Simulation summary

H in W with 12 ppm vacancies at 500 °C and −1 GPa by PBE with harmonic transition-state theory and trapping (remark: positive pressure is hydrostatic tension) => decimal logarithm of the permeability coefficient Φ in mol s⁻¹ m⁻¹ Pa^(−½) -15.02
hydrogen dissolved in Cu alloyed with 1000 ppm Ti at 275 °C by PBE with harmonic transition-state theory and trapping => decimal logarithm of the permeability coefficient Φ in mol s⁻¹ m⁻¹ Pa^(−½) -14.27
H in Pd (10 ppm vacancies, 125°C) by PBE with harmonic transition-state theory and trapping => decimal logarithm of the permeability coefficient Φ in mol s⁻¹ m⁻¹ Pa^(−½) -7.894
hydrogen dissolved in Ir alloyed with 200 ppm Rh at 530 °C by PBE with harmonic transition-state theory and trapping => decimal logarithm of the permeability coefficient Φ in mol s⁻¹ m⁻¹ Pa^(−½) -15.72